DFT results

| Crystal | Symmetry | System | Method | Remark | Result |
|---|---|---|---|---|---|
| NaBi | - | (110) film, about 12 Å thick ({100} on the underlying cubic axes), with Li for the outermost Na | PBEsol | doubtful | electronic density of states near the Fermi level (within about 0.2 eV) 0.581 states/eV per atom |
| Cd4SSe2Te | Pm | - | PET-OMAD-S (machine-learned potential) | - | average volume per atom 28.7 A^3/atom |
| La2Na2OSb2 | Imm2 | - | PBE | - | length of lattice vector a 4.687 angstrom; cell length b 4.779 angstrom; lattice parameter c 17.16 angstrom; calculated density 5.038 g/cm^3; mean nearest-neighbour distance 2.722 angstrom; minimum nearest-neighbour distance 2.356 angstrom |
| Au4LuZr(1 0 0) slab | C2/m | film thickness 8.9 Å | PBE | - | mean nearest-neighbour distance 2.917 angstrom; film thickness t from the outermost nuclear positions 7.427 angstrom; minimum nearest-neighbour distance 2.860 angstrom |
| AlBN2 | - | (11-20)-cut slab, around 8 Å thick, {110} surface in the parent cubic setting, substitutional Sb on the outermost Al sites | PBEsol0 | - | E_vac − E_VBM 6.35 eV |
| Al2AsP | P-4m2 | - | PET-OMat-S (machine-learned potential) | - | formation energy referenced to the F-43m phases of AlP and AlAs 6.682 meV per atom |
| PdPtSi2(0 1 0) slab | Pmc21 | film thickness 18.0 Å | RPBE | - | E_vac − EF 4.45 eV |
| AuSb2 | Pa-3 | - | PBEsol | - | electronic density of states near the Fermi level (within about 0.4 eV) 0.405 states/eV per atom |